VCo3Ni2 [C2/m] by PET-OMat-S (machine-learned potential) => E_form -0.1 eV/atom
La2Te2S [R-3m] by RPA@r2SCAN => E_form -1.8 eV/atom
Ga4Al4TeSe7 [P3m1, #156] by r2SCAN+D3(BJ) => unit cell dimension a 3.788 angstrom, c-axis length 32.65 angstrom, crystallographic density D_x 4.368 g/cc, mean NN distance 2.463 angstrom, min. Ga–1NN distance 2.419 angstrom, longest Ga–neighbour distance in the first coordination sphere 2.587 angstrom
AuC2N3 [Cmcm] by HSE06+D3(BJ) => calculated direct band gap 3.168 eV
Ta3Cr2Mo4 [P-3m1, #164] by vdW-DF-cx => DOS near E_F (about ±0.2 eV) 0.597 states/eV per atom
PtPdNi2SiGe3 [Pm, #6], -1.6% uniaxial strain along [001] by r²SCAN => DOS near E_F (about ±0.2 eV) 0.298 states/eV per atom, strain-induced change in total energy 1.748 meV/atom, tension-positive uniaxial stress -2.436 GPa
W5MoN6 [P3m1, #156] by WC => calculated bandgap energy 0.0 eV
TiIrGa5 [P4/mmm, #123] by PET-OMat-S (machine-learned potential) => lowest Γ-point phonon frequency excluding acoustic modes (imaginary reported as negative) 89.48 cm^-1
tetragonal silver gallium sulfide, +1.6% biaxial strain in the (110) plane, other dimensions held by RS-DDH => calculated direct band gap 2.080 eV [experimental value: unstrained AgGaS2 (I-42d): band gap 2.75 eV (298 K)]
LiNbO3-type ZnGeO3 [R3c] by r2SCAN+D3(BJ) (remark: doubtful: it includes the strain energy of another functional's geometry) => E_form -1.8 eV/atom
RuZr2N [Immm] by rMS-RPBEl (remark: doubtful: it includes the strain energy of another functional's geometry) => E_form -0.6 eV/atom
In5Ga2As7 [R3m, #160] by SG4 => isotropic shear modulus μ (Hill approximation) 27.32 GPa, Young's modulus E in the Hill approximation 70.98 GPa, C11 99.19 GPa, C12 40.46 GPa, C13 34.91 GPa, C33 111.1 GPa
Nb4CrMoB4 [P4/m, #83] by PBEsol+SOC => DOS near E_F (about ±0.2 eV) 0.330 states/eV per atom
MnFe2Al [F-43m, #216] by r²SCAN (remark: not the ground state) => bulk modulus K 153 GPa
Hf2Ir2Co2SnAl [P-4m2, #115] by PET-OMat-S (machine-learned potential) => E_form -0.6 eV/atom
Ba5Se2I6 [C2/m, #12] by rev-vdW-DF2 => volume 45 Å^3/atom